Simulation summary

compound  symmetry  case  functional  remark  result  measured
AmSb  R-3m  Y substituting for Am, 1 in 14  DFT (r2SCAN)  -  mean density of states in a window of roughly ±0.4 eV centred on EF 1.733 states/eV per atom; spin polarization near the Fermi level 7.97 %; net spin magnetization integrated over the cell 6.33 μB; largest atomic spin magnetic moment 6.503 μB  -
rhombohedral Hf3Ti4TaN8  R-3m  -  DFT (r2SCAN)  -  unit-cell parameter a 6.202 Å; unit cell dimension c 15.08 Å  -
Au3Ag2In  P-6m2  -  SevenNet-l3i5 (machine-learned potential)  -  C44 8.83 GPa; isotropic Poisson ratio (VRH) 0.458; longitudinal sound speed in the polycrystalline material 2.783 km/s; vt (polycrystal) 0.775 km/s; θD^el 98.67 K  -
monoclinic Ca5MnP4  Cm  (010) face, 4.0 Å film  DFT (PBEsol)  not the ground state  largest atomic spin magnetic moment 3.764 μB  -
monoclinic Hf6MoAl  C2/m  neutral Hf-on-Al antisite defect (Hf_Al), 32-atom cell  DFT (r2SCAN)  -  average outward breathing displacement of the defect's nearest neighbours 0.033 Å; largest displacement of a host atom 0.061 Å  -
RuAsSe  P21/c  (001) surface, 14.1 Å film  DFT (PBEsol)  -  E_surf 1.1 J/m2  -
cubic TaZn7  Fm-3m  In incorporated on the Zn sublattice (In_Zn) (next to 12 Zn), 1 in 28  SG4  -  mean density of states in a window of roughly ±0.4 eV centred on EF 0.334 states/eV per atom  -
ordered Zr0.5Ti0.5Mn2  -  (10-10)-oriented slab, about 12 Å thick  DFT (PBEsol)  -  unit-cell parameter a 4.765 Å; length of lattice vector b 7.907 Å; average nearest-neighbor distance 2.417 Å; z_max − z_min of the atomic positions 11.28 Å  -
rhombohedral Sr3TaNbO8  R3m  -  DFT (r2SCAN)  doubtful: two programs disagree under PBEsol  extinction coefficient k at 193 nm 0.705  -
monoclinic Ti4RhBi2  C2/c  neutral Bi-on-Rh antisite defect (Bi_Rh), 28-atom cell, from the pure elements  DFT (PBEsol)  -  defect formation enthalpy ΔHf 2.6 eV  -
triclinic KCN6O2  P-1  -  hybrid DFT (HSE06)  -  theoretical largest gap near EF 4.427 eV; theoretical energy separation between the highest filled and lowest empty states 4.427 eV  -
SbAlTe3  P-1  (100) surface, 8.1 Å film  revTPSS  -  conduction band minimum below the vacuum level 4.1 eV  -
triclinic Al2Sn2Si2O11  P-1  -  r²SCAN+D3(BJ)  -  formation energy -2.5 eV/atom  -
cubic Ba2RuAlO6  Fm-3m  -  SOGGA  not the ground state; doubtful: the moment doesn't fit the electron count, so bands are partly filled on this k-mesh  largest atomic spin magnetic moment 1.746 μB  -
rhombohedral Ti3N  R-3c  (10-10) face, 7.3 Å film  vdW-DF3-opt1  -  mean density of states in a window of roughly ±0.2 eV centred on EF 0.994 states/eV per atom  -
trigonal BaSr2Zr2PbO9  P3m1  -  hybrid DFT (HSE06)  -  theoretical Eg 4.8 eV  -
Ca4LaY3Ir4Zn4  C2  -  r²SCAN+SOC  doubtful: it includes the strain energy of another functional's geometry  energy of mixing ΔE_mix (reference states: CaLaIrZn and CaYIrZn, both in space group Amm2) 1.094 meV per atom  -
triclinic Pt5Cu6  P1  -  DFT (r2SCAN)  -  mean density of states in a window of roughly ±0.4 eV centred on EF 0.675 states/eV per atom  -
tetragonal ZrPdAg  P4/nmm  W incorporated on the Zr sublattice (W_Zr), 1 in 8  hybrid DFT (HSE06)  -  mean density of states in a window of roughly ±0.4 eV centred on EF 0.322 states/eV per atom  -
orthorhombic Pd5Ag2Au2Sn3  Imm2  -  PET-MAD-S 1.6 (machine-learned potential)  -  incompressibility 110 GPa  -
orthorhombic MgSiO3  Imm2  F incorporated on the O sublattice (F_O) (site 1 of 4), 1 in 18  hybrid DFT (HSE06)  -  theoretical largest gap near EF 5.853 eV; theoretical energy separation between the highest filled and lowest empty states 0.000 eV  undoped MgSiO3 (enstatite, Pbca): band gap 8.8 eV (300 K, normal-incidence specular reflectance)
orthorhombic CsClF2  Pnnm  -  DFT (PBEsol)  doubtful  average electron effective mass 3.33 mₑ  -
orthorhombic PbSnTe2  Amm2  two-dimensional (2D) nanosheet, 3 layers  DFT (PBEsol)  doubtful  ionisation energy 3.7 eV  -
BaMgPtGe2  I-4m2  (100) surface, 8.8 Å film  hybrid DFT (HSE06)  doubtful: it includes the strain energy of another functional's geometry  E_surf 0.8 J/m2  -
tetragonal Ti7Bi  I4/mmm  neutral missing Ti atom (v_Ti) (next to 2 Bi and 10 Ti), 32-atom cell, Bi-rich  r²SCAN+SOC  doubtful: it includes the strain energy of another functional's geometry  defect formation enthalpy ΔHf 1.8 eV  -
Sn3S4Se2  -  neutral Se vacancy in a sheet, 27-atom cell  DFT (PBEsol)  -  ionisation energy 5.7 eV  -
Fe4PdNi7  P-1  neutral Ni vacancy (site 1 of 4), 24-atom cell  HSE03  -  mean density of states in a window of roughly ±0.4 eV centred on EF 0.397 states/eV per atom; spin polarization near the Fermi level -43.98 %; net spin magnetization integrated over the cell 36.37 μB; largest atomic spin magnetic moment 3.398 μB  -
rhombohedral BiRu2AlO6  R3  neutral missing Al atom (v_Al), 40-atom cell  DFT (r2SCAN)  -  average outward breathing displacement of the defect's nearest neighbours 0.296 Å; largest displacement of a host atom 0.338 Å  -
Fe2Pd3Ni  -  (100)-oriented slab, about 12 Å thick ({112} on the underlying tetragonal axes), with Ru for the outermost Fe  DFT (PBEsol)  -  work function φ 4.5 eV  -
CaFAt  P4/nmm  -  vdW-DF2  -  average electron effective mass 0.25 mₑ  -
Ti3TaGa2C2  P3m1  Si substituting for C (next to 6 Ti), 1 in 8  DFT (r2SCAN)  -  unit-cell parameter a 3.121 Å; unit cell dimension c 13.42 Å; average bond length at the dopant site (6 nearest neighbors) 2.313 Å; relative change in volume per atom 3.216 %  -
rhombohedral Ga5N2P2Sb  R3m  (11-20) face, 5.5 Å film  BEEF-vdW  -  ionisation energy 4.8 eV  -